Calculated properties

Task: estimate the RPBE//r2SCAN+rVV10 result for the reaction O-H* + Hf(NEtMe)4 → O-Hf(NEtMe)3* + HNEtMe (first ligand exchange) on monoclinic HfO2(-111) with hydroxyl coverages of 2.3 OH/nm² (terminal) and 2.3 OH/nm² (bridging) (surface supercell of 1.31 nm²) (remark: r2SCAN+rVV10 missed its lab check on barriers; a lower path may exist).
Answer: barrier height referenced to the adsorbed state 0.21 eV, transition-state energy relative to the separated reactants 1.73 eV and reverse barrier from the adsorbed products 0.86 eV

Task: estimate the r2SCAN on HSE06 geometries result for the (B_Ge + v_Si) complex in zinc-blende Si0.5Ge0.5 (an ordered alloy, charge 0, spin 1/2, about Cs symmetry, nucleus: Ge with 4 Si at 2.40 to 2.41 Å, 3.95 Å from the atom with the most spin, mean of 2 alike) (remark: the isotropic part lacks core polarization).
Answer: ⁷³Ge isotropic HF parameter a -11.9 MHz and uniaxial part (A∥ − A_iso)/2 of the Ge-73 hyperfine tensor -2.14 MHz

Task: estimate the DFT-r2SCAN result for an O atom (bonded to 2 In and 1 Zn at 1.97 to 2.10 Å) in low-density a-InGaZnO4 (ρ = 5.24 g/cm³) (defect-free, melt-quenched sample 4) (remark: such values missed their lab check; a learned potential made the glass; the sign means little, as η is near 1).
Answer: electric quadrupole coupling constant C_Q of the O-17 nucleus 4.79 MHz and EFG tensor asymmetry 0.97

Q: What does RPBE on r2SCAN geometries give for Li_Zr in zirconium(III) nitride [Fm-3m] (chemical potentials bounded by the elemental phases or spontaneous vacancy formation, competing compounds not considered) (remark: not checked against measurements)?
A: The solution energy of Li under Zr-rich conditions, relative to bulk Li is 0.54 eV and the solution energy of Li under N-rich conditions, relative to bulk Li is -1.43 eV.

Task: estimate the DFT-HSE06 result for a dangling bond of Si3≡Si• type near the Si(001)/Al2O3 interface (0.9 Å into the Si from interface 1, the upper (001) face of Si against Al2O3, total charge 0, reaction: Si• + HF → Si-F + H) (remark: one path at one site in one model; the released atom ends up bonded, not free; more than one step, with one saddle converged; not checked against measurements).
Answer: apparent activation energy relative to the separated neutral dangling bond and gas-phase HF 0.43 eV

Task: estimate the rev-vdW-DF2 on r2SCAN+rVV10 geometries result for one CO2 molecule in amorphous Si28B24N54C8H10 cell representing SiBCN with 8 at.% H (at the bottleneck in one glass model, encircled by 7 Si, 4 B, 1 C and 10 N atoms, centred 2.17 Å from the closest atom of the undistorted host, tightest contact 2.05 Å from guest O to host H) (remark: not checked against measurements; the glass is a bond-switching model; for the intact gas, which may also react with the glass).
Answer: overall permeation barrier along the optimal minimum-energy path (MEP) through the glass, referenced to the isolated gas species 1.02 eV and migration barrier from the lowest-energy site to the highest saddle point on the most favorable path through the glass 1.51 eV

Q: What does ωB97M-V//ωB97X-D3(BJ) give for the gas-phase dissociation AsH2(vinyl)⁺ → AsH2⁺ + C2H3 (remark: not checked against measurements)?
A: The dissociation energy D_0 is 3.53 eV.

Q: What does harmonic transition-state theory on optB88-vdW//rev-vdW-DF2 give for the reaction CH3CH* + O* → CH2CH* + OH* on Mo(110) (remark: the same calculation in rev-vdW-DF2 missed its lab check on barriers)?
A: The log10 of the forward rate constant in site⁻¹ s⁻¹ at 200 °C and unit coverages is -0.7, the log10 of the forward rate constant in site⁻¹ s⁻¹ at 300 °C and unit coverages is 1.6, the log10 of the forward rate constant in site⁻¹ s⁻¹ at 400 °C and unit coverages is 3.3 and the common logarithm of the rate constant of the back reaction in s⁻¹ per site, at 300 °C and unit coverages is 5.8.

Q: What does r2SCAN on r2SCAN+rVV10 geometries give for a Si atom (in H8NSi3; bonded to 2 H and N, and to Si of the surface) of reacted trisilylamine (split into H8NSi3 (on Si) and H (on Si)) on pristine p(2×2)-reconstructed Si(100) with buckled dimers (at a coverage of 0.85/nm²) (remark: other products may be lower)?
A: The ground-state partial charge on Si from Bader analysis is 1.95 e, the Q_Bader of Si (final state, incl. core-hole charge) is 1.19 e and the adsorbate Bader electron gain in the core-hole state (overstates charge transfer) is 0.77.

Task: estimate the PBEsol ΔSCF on r2SCAN+rVV10 geometries result for a C atom (in C6H15O3Si; bonded to 3 H and C; one of 3 alike) of the adsorbed product of the step O-H* + Si(OEt)4 → O-Si(OEt)3* + EtOH on non-crystalline SiO2 carrying 4.1 OH per nm² of surface (at a coverage of 0.69/nm²) (remark: not checked against measurements; one small patch, and a learned potential made the glass; the surface is metastable, as it has a lower form; the product may have lower forms).
Answer: core-level C 1s binding-energy shift (relative to C bonded to 3 H and C in gaseous Si(OEt)4) -0.17 eV

Q: What does PBEsol ΔSCF on HSE06 geometries give for a Si atom (bonded to 3 O at 1.63 to 1.66 Å and 1 Si at 2.39 Å; 1.3 Å from the defect's centre; 2.5 Å into the amorphous SiO2 from the Si/SiO2 interface at the channel's lower face) at an O vacancy (charge 0; 2.2 Å into the amorphous SiO2 from the Si/SiO2 interface at the channel's lower face) in a stack of HfO2/SiO2 bilayer on (001) silicon (remark: atoms' shifts narrowly missed their lab check; one small model of the interface; the frozen core made Si's shifts 12% too large in test molecules)?
A: The Si 2p core-level shift relative to the same atom in the defect-free structure is -0.60 eV, the Si 2p initial-state shift referenced to the same atom without the defect is -0.21 eV and the final-state component of the Si 2p CLS vs. the same atom in the defect-free cell is -0.39 eV.

Task: estimate the LAK ΔSCF on r2SCAN geometries result for an O atom (neighbours Ga at 1.79 Å (which has 4 O), Zn at 1.93 Å (4 O), Zn at 1.99 Å (4 O); 3.57 Å from the defect) at an O vacancy holding one H (charge +1; as H on metal; the missing O was bonded to 1 In, 2 Ga and 1 Zn; nearest metals Ga at 1.8 Å, Zn at 1.9 Å, In at 2.6 Å, Ga at 2.9 Å and Ga at 3.3 Å) in amorphous In-Ga-Zn oxide (In:Ga:Zn = 1:3:6) (remark: not checked against measurements; a learned potential made the glass; includes a lasting rearrangement of the glass; without the cell's charged background, about 0.2 eV higher per unit of positive charge).
Answer: oxygen 1s core-level binding energy minus its mean value in the film without defects -0.55 eV

Q: What does RPBE on r2SCAN geometries give for Cu in solid solution in moly disilicide [I4/mmm] (chemical potentials bounded by the elemental phases or spontaneous vacancy formation, competing compounds not considered) (remark: not checked against measurements; may not be converged with the cell's size; this route is in doubt)?
A: The equilibrium Ea for interstitial diffusion from the ground-state site, Mo-rich is 5.59 eV and the equilibrium Ea for interstitial diffusion from the ground-state site, Si-rich is 4.90 eV.

Q: What does PBE0-D3(BJ)//ωB97X-D3(BJ) give for the gas-phase dissociation SnMeBr2 → SnMeBr + Br (remark: not checked against measurements)?
A: The dissociation energy at 0 K is 2.11 eV.

Task: estimate the DFT-r2SCAN result for H interstitial in amorphous Ga2O3 (charge state q = -1, hydroxyl with r(O–Ga) = 1.87, 1.96 Å and r(H···O) = 1.86 Å to the next O) (remark: a learned potential made the glass; this method's wavenumbers just missed their lab check).
Answer: calculated harmonic O-H stretch frequency 3304 1/cm, d(O–H) 0.986 Å and Bader charge on H 0.64 e

Q: What does PBE0-D3(BJ)//ωB97X-D3(BJ) give for the gas-phase dissociation Ru(Me-amd)(CO)2 → Ru(CO)2 + Me-amd (Me-amd: N,N'-dimethylacetamidinato) (remark: not checked against measurements)?
A: The dissociation energy at 0 K is 3.96 eV.

Task: estimate the DD-r2SCAN result for Sb_Al in α-aluminum(III) oxide [R-3c] (spin magnetic moments of 1 and 0 μB in charge states -3 and -4, respectively, metastable in charge state -4) (remark: one charge is never the lowest (negative U); an unsure charge correction; such values missed their lab check).
Answer: relaxation energy in charge state -3, from the equilibrium geometry of charge state -4 1.71 eV, mean number of phonons emitted (Huang–Rhys factor) on relaxing in charge state -3 from the charge -4 geometry 41, effective vibrational energy ħΩ of the charge -3 state along the -3/-4 configuration coordinate 35 meV, relaxation energy in charge state -4, from the equilibrium geometry of charge state -3 1.75 eV, mean number of phonons emitted (Huang–Rhys factor) on relaxing in charge state -4 from the charge -3 geometry 40 and effective vibrational energy ħΩ of the charge -4 state along the -3/-4 configuration coordinate 38 meV

Q: What does DFT-PBEsol give for Be migration by the interstitial mechanism in diamond-cubic Ge [Fd-3m] (path: the lowest for long-range travel, charge +2) (remark: the same calculation in r2SCAN missed its lab check)?
A: The volume of migration, defined as +∂Em/∂p is -2.8 Å^3, the strain derivative of the migration barrier for biaxial strain in the (001) plane (tensile positive) is 14 meV/% and the slope of the hopping barrier versus tensile strain for uniaxial loading along [110] is 7 meV/%.

Task: estimate the r2SCAN+rVV10 result for the intralayer W interstitial in freestanding monolayer 2H-WSe2 under 2% biaxial tensile strain.
Answer: favoured charge state q for EF in the middle of the gap 0.00 e

Q: What does DFT-r2SCAN give for a regular Ga-O bond near the interface of amorphous HfO2 on amorphous InGaZnO4 (1.4 Å into the amorphous InGaZnO4 from interface 1, total charge 0, reaction: among the atoms of Ga-O + HF, a step that breaks Ga-O, In-O, In-O, In-O, In-F, In-O, In-O, Zn-O, Zn-O, O-Hf, O-Hf and Hf-O and forms Ga-F, Ga-O, Ga-O, Ga-O, In-O, In-O, In-O, In-O, Zn-O, O-Hf, Hf-O, Hf-O and Hf-H) (remark: one path at one site in one model; a more direct path may be much lower; may include a change elsewhere in the stack; not checked against measurements)?
A: The ETS − E(site⁰) − E(HF, gas) is 0.18 eV.

Task: estimate the DFT (LDA) result for Al/W co-substituted Pca2₁ Hf0.5Zr0.5O2 (Al on 12.5% of cation sites, W on 6.25% of cation sites) (fully relaxed, single Hf13Zr13Al4W2O64 SQS) (remark: not checked against measurements).
Answer: calculated E_gap (counting any defect levels) 2.2 eV

Task: estimate the DFT-r2SCAN result for an O atom (bonded to 1 In, 1 Ga and 2 Zn; 2.39 Å from the defect) at an O vacancy holding one H (charge -1; as H on metal; the missing O was bonded to 1 In, 1 Ga and 2 Zn; nearest metals In at 1.7 Å, In at 2.1 Å, Zn at 2.2 Å, Ga at 2.7 Å and Zn at 3.2 Å) in amorphous InGaZnO_x (In/Ga/Zn molar ratio 1/1/2) (remark: not checked against measurements; a learned potential made the glass; metals trap two of the electrons, and in HSE06 such forms are almost never as stable as charge +1; includes a lasting rearrangement of the glass; without the cell's charged background, about 0.2 eV higher per unit of positive charge; with the core hole its sign may differ).
Answer: initial-state contribution to the O 1s binding energy shift from the average over O atoms in the defect-free film -0.23 eV and defect-induced initial-state shift in the O 1s binding energy of the same atom 0.34 eV

Q: What does RPBE//r2SCAN+rVV10 give for the reaction O(g) → O(surface) on O/ML-MoS2 at 11.5 O per nm² (cell area 1.40 nm²) (remark: not checked against measurements; a rebuilt layer, which a real surface needn't reach)?
A: The avg. reaction energy, zero to current coverage is -3.81 eV.

Q: What does PBE0-D3(BJ)//ωB97X-D3(BJ) give for the gas-phase dissociation IrMe(CO)3 → IrMe(CO)2 + CO (remark: not checked against measurements)?
A: The dissociation energy at 0 K is 1.98 eV.